DFT results

With SevenNet-l3i5 (machine-learned potential), we obtain for the yttrium lutetium oxide Y$_{3}$LuO (Pm$\bar{3}$m) (remark: doubtful: the result may have an error that comes from the set-up or the analysis) a highest phonon frequency at q = 0 for the cell used in the calculation of 301.8 cm⁻¹. With PET-OMat-S (machine-learned potential), we obtain for Fe2CoNi (F222) a highest phonon frequency at q = 0 for the cell used in the calculation of 300.7 cm⁻¹. With DFT-PBEsol, we obtain for the vanadium indium fluoride VInF$_{3}$ (Pm$\bar{3}$m) (-1% biaxial strain in the (111) plane) a highest phonon frequency at q = 0 for the cell used in the calculation of 475.2 cm⁻¹, a max. atomic spin moment m$_{s}$ of 2.297 μB, a strain energy of 0.141 meV/atom and a ⟨σ$_{∥}$⟩ (tension positive) of -0.209 GPa. With PET-OMat-S (machine-learned potential), we obtain for the manganese carbide Mn$_{2}$C (Pnnm) a highest phonon frequency at q = 0 for the cell used in the calculation of 714.8 cm⁻¹. With DFT-HSE06, we obtain for Cd$_{5}$ZnSe$_{2}$S$_{2}$Te$_{2}$ (Cm) a highest phonon frequency at q = 0 for the cell used in the calculation of 285.4 cm⁻¹ and a ΔE$_{mix}$ vs. Cm Cd$_{5}$ZnSe$_{4}$Te$_{2}$ and Cm Cd$_{5}$ZnS$_{4}$Te$_{2}$ of 0.096 meV/atom. With MACE-MPA-0 (machine-learned potential), we obtain for BaMn2Pb2 (Fmmm) a highest phonon frequency at q = 0 for the cell used in the calculation of 157.9 cm⁻¹. Calculations on Hg3ZnSeSTe2 (Amm2) with DFT-r2SCAN yield a highest phonon frequency at q = 0 for the cell used in the calculation of 231.3 cm⁻¹ and a ΔE$_{mix}$ vs. Amm2 Hg$_{3}$ZnSe$_{2}$Te$_{2}$ and Amm2 Hg$_{3}$ZnS$_{2}$Te$_{2}$ of -3.351 meV/atom. With DFT-PBEsol, we obtain for CsBrCl (C2/m) a highest phonon frequency at q = 0 for the cell used in the calculation of 242.8 cm⁻¹. With DFT-HSE06, we obtain for the Ni-Pd-In compound Ni$_{3}$PdIn$_{8}$ (Pm$\bar{3}$m) a highest phonon frequency at q = 0 for the cell used in the calculation of 187.0 cm⁻¹ and a ΔE$_{mix}$ vs. Fm$\bar{3}$m PdIn$_{2}$ and Fm$\bar{3}$m NiIn$_{2}$ of 3.829 meV/atom. With r²SCAN+D3(BJ), we obtain for the zirconium tin oxide ZrSnO$_{4}$ (I4$_{1}$/a) a highest phonon frequency at q = 0 for the cell used in the calculation of 730.1 cm⁻¹. Calculations on Mg2Cd2SeS3 (Imm2) with DFT-HSE06 yield a highest phonon frequency at q = 0 for the cell used in the calculation of 278.7 cm⁻¹ and a ΔE$_{mix}$ vs. I41/amd MgCdS$_{2}$ and I41/amd MgCdSe$_{2}$ of 10.61 meV/atom. Calculations on Ti5Ga (Cmmm) with PET-OMat-S (machine-learned potential) yield a highest phonon frequency at q = 0 for the cell used in the calculation of 246.2 cm⁻¹.